clean Ge(001)-2×1 at an in-plane strain of −1.5%, reaction BH3(g) → BH2* + H* (dissociative adsorption) at the two atoms of one dimer (bare Ge and bare Ge), 2.48 nm² supercell by transition-state theory on r2SCAN+rVV10 (remark: this method missed its lab check on barriers) -> log10 of the rate constant in s⁻¹ from the adsorbed state at 300 °C 12.1, log10 of the rate constant in s⁻¹ from the adsorbed state at 400 °C 12.2
Cu (110), bare, full inhibitor layer of aniline (bound by aniline → C6H6N* + ½ H2), 1.08 nm² supercell, coverage of 3.7 molecules/nm² by r2SCAN+rVV10 -> electron work function 3.71 eV
reaction WO(OH)2(g) + e⁻ → W(OH)2⁻(g) + O(g) by B2GP-PLYP-D3(BJ)//ωB97X-D3(BJ) (remark: not checked against measurements) -> thermochemical threshold at 0 K 7.36 eV
the reaction CH2CHC* → CHCHC* + H* on Ni-terminated δ-Ni2Si(100) (axes b < a < c) by harmonic transition-state theory on r2SCAN+rVV10//rev-vdW-DF2 (remark: the same calculation in rev-vdW-DF2 missed its lab check on barriers) -> log10 of the forward rate coefficient in s⁻¹ at 200 °C 3.8, log10 of the forward rate coefficient in s⁻¹ at 300 °C 5.4, log10 of the forward rate coefficient in s⁻¹ at 400 °C 6.5, log10 of the site-normalized backward rate constant in s⁻¹ at unit coverages, 300 °C 4.8
native oxide of molybdenum, modeled as amorphous MoO3 with 4.1 OH per nm², reaction Ru(EtCp)2 → C14H17Ru* + H* (by C-H scission; Ru(EtCp)2 = bis(ethylcyclopentadienyl)ruthenium), surface cell area 1.46 nm² by r2SCAN+rVV10 (remark: this method missed its lab check on barriers; a lower path may exist; an electron probably moves on adsorption; its electronic state is in doubt; one patch of a glass that a learned potential made; the adsorbed molecule is an ion) -> activation barrier from the adsorbed state 1.54 eV
the gas-phase dissociation ScBr3 → ScBr2 + Br by B2GP-PLYP-D3(BJ)//ωB97X-D3(BJ) (remark: not checked against measurements) -> BDE(0 K) 4.60 eV
sinoite (Si2N2O), complex of a carbon atom occupying a nitrogen lattice site and the oxygen vacancy, charge 0, spin 1/2, about C1 symmetry, nucleus: C with 3 Si at 1.81 to 1.84 Å, part of the defect and with the most spin by DD-PBE0 on HSE06 geometries -> ¹³C Fermi contact term a 59.6 MHz, ¹³C anisotropic hyperfine parameter b (A∥ = a + 2b) 66.1 MHz, atomic spin population (Voronoi partitioning) 0.793 electrons
Ir (No. 225), slip by 1/6[11-2] on the (111) plane, biaxially compressed by 2% in the plane by RPBE on r2SCAN geometries (remark: not checked against measurements) -> unstable stacking fault energy γ_usf with relaxation only normal to the slip plane 631 mJ/m², generalised stacking fault energy at complete slip, with relaxation restricted to the normal direction 371 mJ/m²